Computed values

When LuTeI in Pmmn is calculated with r2SCAN+rVV10, the enthalpy of formation is -1.5 eV/atom.

When BaPbTi2O6 in Pmm2 is calculated with HSE06, the computed min. direct gap is 3.63 eV.